Calculated properties

crystal	space group	case	functional	remark	isotropic ²⁷Al HFCC [MHz]	²⁷Al dipolar hyperfine coupling b (A_∥ = a_iso + 2b) [MHz]
alpha-Al2O3	R-3c	La on Al's site next to Zr on Al's site, charge 0, spin 1/2, about C3 symmetry, nucleus: Al with 6 O at 1.84 to 2.01 Å, 3.56 Å from the atom with the most spin, mean of 3 alike	HSE06 hybrid DFT	the isotropic part lacks core polarization	3.51	0.55
2H-AlN	-	iron replacing aluminum, charge -1, spin 2, about Cs symmetry, nucleus: Al with 4 N at 1.86 to 1.90 Å, 3.05 Å from the atom with the most spin	PBEsol on HSE06 geometries	not a gapped ground state in this method; the isotropic part lacks core polarization	3.63	0.71